Computed values

## Si, Au_Si-Feᵢ pair, charge -1, spin 2, about Cs symmetry, nucleus: Si with 4 Si at 2.34 to 2.41 Å and 1 Fe at 2.57 Å, 2.57 Å from the atom with the most spin
DD-PBE0 on HSE06 geometries results
remark: the ground state is unsure; the isotropic part lacks core polarization
isotropic hyperfine constant a(²⁹Si): -5.76 MHz
²⁹Si anisotropic HFCC A_aniso (A∥ = A_iso + 2A_aniso): 0.86 MHz